amorphous SiO₂ with 4.1 × 10¹⁴ OH groups/cm², reaction O-H* + SiHCl3 → O-SiCl3* + H2 (first ligand exchange), in-plane supercell area of 1.45 nm² by r2SCAN+rVV10 (remark: one patch of a glass that a learned potential made) => zero-point correction to the activation barrier (from the adsorbed state) -0.06 eV, zero-point correction to the transition-state energy (relative to the separated reactants) -0.05 eV, zero-point correction to the adsorption energy before reaction 0.01 eV, zero-point correction to the reaction energy (from the separated reactants to the separated products) -0.22 eV
otherwise H-saturated Si(110), reaction SiH2Cl2(g) → SiHCl2* + H* (dissociative adsorption) at two top atoms that surface each other across a trough (bare Si and bare Si), A = 1.25 nm² per surface cell by r2SCAN+rVV10 => zero-point correction to the activation barrier (from the adsorbed state) -0.05 eV, zero-point correction to the transition-state energy (relative to the separated reactants) -0.04 eV, zero-point correction to the adsorption energy before reaction 0.00 eV, zero-point correction to the reaction energy (from the separated reactants to the product) 0.03 eV